scheelite-type CeVO4 was studied in SOGGA (remark: doubtful: it includes the strain energy of another functional's geometry), where its formation energy equals -2.92 eV per atom. Within DFT-PBEsol, In2Al2N3Sb (space group R3m) is found to have a formation energy of -0.51 eV per atom. Lu3Zn4Si2 (space group P-62m) was studied in r2SCAN+SOC, where its formation energy equals -0.59 eV per atom. Within DFT (r2SCAN), CePt2Al3 (space group P6/mmm) is found to have a formation energy of -1.04 eV per atom. Ti4NbN4 (space group I4/m) was studied in hybrid DFT (HSE06), where its formation energy equals -1.64 eV per atom. Within DFT (LDA), Rb2NaNF6 (space group Fm-3m) is found to have a formation energy of -1.83 eV per atom. MnSn2 (space group I4/mcm) was studied in optPBE-vdW (remark: doubtful: it includes the strain energy of another functional's geometry), where its formation energy equals 0.08 eV per atom. Experimentally, MnSn2 (I4/mcm) has a formation enthalpy of -27.4 kJ/mol (tetragonal, 298 K). cubic CaVO3 was studied in SCAN+rVV10, where its formation energy equals -3.11 eV per atom. V2MoSi (space group Ama2) was studied in WC (remark: doubtful: it includes the strain energy of another functional's geometry), where its formation energy equals -0.52 eV per atom. Within hybrid DFT (HSE06), Ag3GaTe4 (space group I-42m) is found to have a formation energy of -0.16 eV per atom. Mg2As2O7 (space group P-1) was studied in MACE-MPA-0 (machine-learned potential), where its formation energy equals -2.02 eV per atom. Within DFT-PBEsol, Ta2HfSiC4 (space group P3m1) is found to have a formation energy of -0.02 eV per atom. Within DFT (r2SCAN), SrSnV2O8 (space group P-3m1) is found to have a formation energy of -2.59 eV per atom. Hg3Zn2CdS3Se3 (space group Cm) was studied in DFT (r2SCAN), where its formation energy equals -0.51 eV per atom. NiRhAl2 (space group Imm2) was studied in DFT (LDA) (remark: doubtful: it includes the strain energy of another functional's geometry), where its formation energy equals -0.63 eV per atom. Zr2Pt6B (space group Fm-3m) was studied in DFT-PBEsol, where its formation energy equals -0.76 eV per atom. KNa3I4 (space group Cmmm) was studied in DFT (LDA), where its formation energy equals -1.60 eV per atom. Within DFT (r2SCAN), CuGa2Te4 (space group I-42m) (started as Fmm2) is found to have a formation energy of -0.31 eV per atom. Within DFT-PBEsol, Zr3Ti2VPd2 (space group C2) is found to have a formation energy of -0.27 eV per atom. Mn5Ga2Ge (space group I-4m2) was studied in hybrid DFT (HSE06) (remark: not the ground state), where its formation energy equals -0.02 eV per atom. Ag6Cu (space group C2/m) was studied in vdW-DF2 (remark: doubtful: it includes the strain energy of another functional's geometry), where its formation energy equals 0.14 eV per atom. Within DFT (LDA), ZrTi5Fe4Cu2 (space group I4/mmm) (remark: doubtful: it includes the strain energy of another functional's geometry) is found to have a formation energy of -0.31 eV per atom. TaHfC2 (space group C2/m) was studied in DFT-PBEsol, where its formation energy equals -0.88 eV per atom. MgSnS2 (space group Pmmm) was studied in DFT (r2SCAN), where its formation energy equals -0.96 eV per atom.